DFT results

Q: What does r2SCAN meta-GGA give for NaGdSiSe₄ (space group Pnma, #62)?
A: The density is 4.47 g/cm³, the energy above competing phases is 44 meV/atom and the cohesive energy is 4.14 eV/atom.

Task: estimate the r2SCAN meta-GGA result for BaCuBS₃ (space group P2₁/c, #14).
Answer: volume 23 Å³/atom

Q: What does r2SCAN+rVV10 give for PtTh₂Cl₂ (platinum thorium chloride) (space group R3̄m, #166)?
A: The density is 8.48 g/cm³, the energy above competing phases is 34 meV/atom, the cohesive energy is 6.06 eV/atom and the states at Fermi level is 0.43 per eV per atom.

Q: What does DFT (PBE) give for Hf₂Ir₂SnTe (hafnium iridium tin telluride) (space group I4̄2d, #122)?
A: The energy of formation is -0.8 eV/atom.

Q: What does r2SCAN meta-GGA give for CuFeS2 (space group Pna21)?
A: The largest altermagnetic splitting is 0.08 eV, the mean altermagnetic splitting is 0.011 eV and the lead of the best altermagnetic order over the best other is 90.8 meV per magnetic atom.

Task: estimate the r2SCAN (on a learned potential's structures, which DFT didn't relax again where its forces were small, with any size correction from that potential's own relaxations) result for 2H-LiTaS₂ (space group P6₃/mmc, #194) (ion: Li, by: vacancy, directions: 1).
Answer: migration barrier for Li by vacancies 0.70 eV

Task: estimate the r2SCAN meta-GGA result for KLaCuO2(CO3) (space group P4bm).
Answer: largest atomic moment 0.51 μB, magnetisation 0.00 T and lead of parallel spins over the best other order -79 meV per magnetic atom

Task: estimate the DFT (PBE) result for the Li-Ta-Ir-Al compound Li₂Ta₂Ir₃Al (space group R3m, #160).
Answer: energy of formation -0.6 eV/atom

Q: What does r2SCAN+rVV10 give for YAg2BiSe4 (space group C2/m)?
A: The energy of formation is -0.9 eV/atom.

Task: estimate the r2SCAN+U+rVV10 result for AlCrCl₆ (aluminum chromium chloride) (space group R3, #146) (remark: the magnetic order is undecided).
Answer: net moment 0.4 μB/atom

Task: estimate the r2SCAN+U result for MnGeO₂(OH)₂ (space group Fdd2, #43).
Answer: density 4.82 g/cm³ and energy above competing phases 48 meV/atom

Task: estimate the DFT (PBE) result for the Zr-Co-Be compound ZrCo₃Be₂ (space group P6/mmm, #191).
Answer: largest atomic moment 0.45 μB, magnetisation 0.20 T, size of the spin polarisation at Fermi level 56 % and lead of parallel spins over the best other order 3.2 meV per magnetic atom

Q: What does r2SCAN+rVV10 give for CaMnF₅ (calcium manganese fluoride) (space group C2/c, #15)?
A: The largest atomic moment is 3.20 μB, the magnetisation is 0.00 T and the lead of parallel spins over the best other order is -28 meV per magnetic atom.

Task: estimate the r2SCAN meta-GGA result for Na₃(HPO₄)(H₂PO₄) (space group P1, #1).
Answer: energy of formation -2.0 eV/atom
As measured, Na3(HPO4)(H2PO4) (phase not stated) has a formation enthalpy of -788.2 kcal/mol (298 K).

Q: What does r2SCAN meta-GGA give for ordered BeIn₀.₇₅Al₁.₂₅S₄ (space group P4̄, #81)?
A: The net moment is 0.0 μB/atom.

Q: What does DFT (PBE) give for CsNbCl₆ (caesium hexachloroniobate(V)) (space group F4̄3m, #216)?
A: The volume is 38 Å³/atom.